Computed values

Within DD-r2SCAN, Al on Hf's site next to Ti on Hf's site in HfZrO4 (Pc) (an ordered alloy, in its lowest form at each charge) (remark: its two charges lie on unlike sites or axes; not checked against measurements) is found to have a charge-state transition level (-1/-2) referenced to the VBM of 4.27 eV, a pressure coefficient of the (-1/-2) charge transition level with respect to the valence band edge of 29 meV/GPa and a linear pressure coefficient of E_CBM − ε(-1/-2) of -16 meV/GPa.
Within HSE06, Mn on the In site in hexagonal indium nitride (remark: an unsure finite-size correction; a less sure level; less sure for a partly filled d or f shell; a charge may not be stable; this method missed its lab check) is found to have a charge-state transition level (+2/+1) referenced to the VBM of 0.50 eV, a charge-state transition level (+2/+1) under the CBM of 0.18 eV, a charge-state transition level (+1/0) referenced to the VBM of 0.63 eV and a charge-state transition level (+1/0) under the CBM of 0.05 eV.
Within DD-r2SCAN, Mo on the Al site in wurtzite aluminum nitride (net magnetization 3 μB (q = 0), 4 μB (q = -1), metastable geometry for q = 0) is found to have a charge-state transition level (0/-1) referenced to the VBM of 4.78 eV and a charge-state transition level (0/-1) under the CBM of 1.87 eV.
Within DD-RSH-CAM, Ba on the Al site in Al1 In1 P2 (P-4m2) (remark: this method missed its lab check) is found to have a charge-state transition level (0/-1) referenced to the VBM of 0.77 eV and a charge-state transition level (0/-1) under the CBM of 1.60 eV.
Ca on the Mo site in 2H-molybdenum ditelluride was studied in r2SCAN+rVV10 with HSE06 band edges, where its charge-state transition level (0/-1) referenced to the VBM equals 0.18 eV, its charge-state transition level (0/-1) under the CBM equals 1.00 eV, its charge-state transition level (-1/-2) referenced to the VBM equals 0.86 eV and its charge-state transition level (-1/-2) under the CBM equals 0.33 eV.
Within HISS, C on Si's site next to Cl on C's site in 4H-SiC (P63mc) (on the hexagonal site of C and the quasi-cubic site of Si, net spin 1 μB at charge +2 and 0 μB at charge +1, in a metastable form at charge +2) (remark: this method missed its lab check) is found to have a charge-state transition level (+2/+1) referenced to the VBM of 2.41 eV and a charge-state transition level (+2/+1) under the CBM of 1.27 eV.
Bi on the Se site in Mg1 Se8 Zn7 (F-43m) (ordered alloy, 16e Wyckoff site, 4-fold Zn coordination, average bond length 2.47 Å) was studied in HSE06 (remark: spin-orbit coupling matters here, and is left out; a charge may not be stable; the host's gap may be too narrow; not checked against measurements), where its charge-state transition level (+2/+1) referenced to the VBM equals 0.22 eV and its charge-state transition level (+2/+1) under the CBM equals 2.28 eV.
Within r2SCAN+rVV10, Te_P in free-standing monolayer phosphorene (remark: depends on the cell's size; such values missed their lab check) is found to have a charge-state transition level (0/-1) referenced to the VBM of 1.15 eV, a charge-state transition level (0/-1) under the CBM of -0.12 eV and an ε(0/-1) vs. vacuum of -4.04 eV.
A C interstitial in monoclinic zirconia (P21/c) (net magnetization 0 μB (q = +4), 1 μB (q = +3), metastable geometry for q = +4) was studied in HSE06 (remark: one charge is never the lowest (negative U)), where its charge-state transition level (+4/+3) referenced to the VBM equals 2.84 eV and its charge-state transition level (+4/+3) under the CBM equals 2.45 eV.
A pair made of F on the O site and a missing O atom in low quartz (silica) (net magnetization 1 μB (q = +2), 0 μB (q = +1), metastable geometry for q = +2) was studied in HISS (remark: one charge is never the lowest (negative U); the pair isn't bound at some charges; this method missed its lab check), where its charge-state transition level (+2/+1) referenced to the VBM equals 0.64 eV and its charge-state transition level (+2/+1) under the CBM equals 8.33 eV.
Within HSE06, a pair made of Cu on the Ga site and N on the As site in cubic gallium arsenide (most stable configuration of each charge state) (remark: the spin is unsure) is found to have a charge-state transition level (0/-1) referenced to the VBM of 0.12 eV, a pressure coefficient of the (0/-1) charge transition level with respect to the valence band edge of -1 meV/GPa and a linear pressure coefficient of E_CBM − ε(0/-1) of 119 meV/GPa.
Within HSE06, H on Se's site in MgZn3Se4 (P-43m) (an ordered alloy) (remark: the host's gap may be too narrow; this method missed its lab check) is found to have a charge-state transition level (+1/-1) referenced to the VBM of 2.23 eV and a charge-state transition level (+1/-1) under the CBM of 0.40 eV.
Rh on the Dy site in cubic dysprosium oxide (at the 8a Wyckoff position with 6 O nearest neighbours, average distance 2.28 Å) was studied in DD-RSH-CAM (remark: less sure for a partly filled d or f shell; the host's gap may be too wide), where its charge-state transition level (+2/+1) referenced to the VBM equals 1.46 eV, its charge-state transition level (+2/+1) under the CBM equals 5.26 eV, its charge-state transition level (+1/0) referenced to the VBM equals 2.52 eV, its charge-state transition level (+1/0) under the CBM equals 4.21 eV, its charge-state transition level (0/-1) referenced to the VBM equals 4.64 eV and its charge-state transition level (0/-1) under the CBM equals 2.09 eV.
Within HSE06, Re on Mg's site in MgO (Fm-3m) (net spin 1 μB at charge +4 and 2 μB at charge +3) (remark: an unsure charge correction) is found to have a charge-state transition level (+4/+3) referenced to the VBM of 0.32 eV and a charge-state transition level (+4/+3) under the CBM of 6.22 eV.
Within HSE06, Re on the Ga site in zinc blende gallium phosphide (total spin moment of 1 μB in the +1 charge state and 0 μB in the 0 charge state) is found to have a charge-state transition level (+1/0) referenced to the VBM of 0.39 eV and a charge-state transition level (+1/0) under the CBM of 1.87 eV.
A pair made of Ti on the Hf site and a N interstitial in monoclinic hafnium oxide (P21/c) (net magnetization 0 μB (q = +3), 1 μB (q = +2), metastable geometry for q = +2) was studied in HISS (remark: it has rearranged away from the named sites; this method missed its lab check), where its charge-state transition level (+3/+2) referenced to the VBM equals 3.38 eV and its charge-state transition level (+3/+2) under the CBM equals 3.19 eV.
Na on the Si site in zircon-type hafnium silicate was studied in DD-RSH-CAM (remark: a charge may not be stable), where its charge-state transition level (+3/+2) referenced to the VBM equals 2.09 eV, its charge-state transition level (+3/+2) under the CBM equals 6.80 eV, its charge-state transition level (+2/+1) referenced to the VBM equals 2.31 eV and its charge-state transition level (+2/+1) under the CBM equals 6.58 eV.
Within r2SCAN, Mg on Zn's site next to a vacancy of In in InGaZnO4 (P2/m) (with its cations ordered, on the In site with 6 O neighbours at a mean 2.19 Å, net spin 1 μB at charge -2 and 0 μB at charge -3) (remark: the same atoms are lower as another defect; the pair isn't bound at some charges; this method missed its lab check) is found to have a charge-state transition level (-2/-3) referenced to the VBM of 0.66 eV and a charge-state transition level (-2/-3) under the CBM of 1.13 eV.
Li on Ga's site next to S on N's site in wurtzite GaN (P63mc) (in its lowest form at each charge) was studied in DD-r2SCAN (remark: its two charges lie on unlike sites or axes; not checked against measurements), where its charge-state transition level (0/-1) referenced to the VBM equals 1.10 eV, its pressure coefficient of the (0/-1) charge transition level with respect to the valence band edge equals -6 meV/GPa and its linear pressure coefficient of E_CBM − ε(0/-1) equals 44 meV/GPa.
Within HISS, C on the O site in rutile tin dioxide (net magnetization 1 μB (q = +5), 0 μB (q = +4), metastable geometry for q = +5) (remark: it has rearranged away from the named sites; one charge is never the lowest (negative U); the same atoms are lower as another defect; an unsure charge correction; this method missed its lab check) is found to have a charge-state transition level (+5/+4) referenced to the VBM of 1.38 eV and a charge-state transition level (+5/+4) under the CBM of 2.67 eV.
Within r2SCAN+rVV10 on r2SCAN geometries, Fe interstitial in a-Si3N4 (most stable site in each amorphous cell, cell-averaged) (remark: not checked against measurements; a learned potential made the glass; the guest binds to a flaw of the glass in some cells; charge or spin leaves the guest in some cells; inside a band) is found to have a charge-state transition level (+3/+2) referenced to the VBM of -0.38 eV.
Within G₀W₀@r2SCAN + r2SCAN relaxation energies, a Pd interstitial in zinc blende cadmium sulfide (remark: a lower state may be missing; less sure for a partly filled d or f shell; not converged with the cell's size; not checked against measurements) is found to have a charge-state transition level (+1/0) referenced to the VBM of 1.19 eV.
Pt on the Zn site in wurtzite zinc oxide (P63mc) (total spin moment of 2 μB in the +2 charge state and 1 μB in the +1 charge state) was studied in DD-r2SCAN (remark: the spin is unsure), where its charge-state transition level (+2/+1) referenced to the VBM equals 1.08 eV and its charge-state transition level (+2/+1) under the CBM equals 2.27 eV.
Within r2SCAN with HSE06 band edges, a Pt interstitial in zinc blende ZnSe (remark: a lower state may be missing; spin-orbit coupling matters here, and is left out; less sure for a partly filled d or f shell; a charge may not be stable; the host's gap may be too narrow) is found to have a charge-state transition level (+2/+1) referenced to the VBM of 0.23 eV and a charge-state transition level (+2/+1) under the CBM of 2.19 eV.